[r2SCAN+rVV10] NbTaNa2O6 (C2): ΔEf = -2.83 eV atom⁻¹